Computed values

| compound | symmetry | functional | formation enthalpy [eV per atom] |
|---|---|---|---|
| ordered CaPd2Si0.5Ge0.5As | Amm2 | PET-MAD-S 1.6 (machine-learned potential) | -0.8 |